1. α-quartz germanium dioxide (space group P3$_{1}$21, trigonal): r2SCAN+rVV10 computed E$_{gap}$ 4.05 eV [expt.: band gap 6.6 eV (hexagonal, quartz type)]
2. Au$_{2}$RbIBr$_{6}$ (space group P1, triclinic): HSE06 computed E$_{gap}$ 1.46 eV